Na2ZnCoF6 (sodium zinc cobalt fluoride) (P2_1/c); r2SCAN+U; modulus of rigidity 34.6 GPa; Young's modulus 90.5 GPa; lateral contraction ratio ν 0.31; density 4.06 g/cc; K 77.5 GPa; elastic anisotropy (universal index) 0.18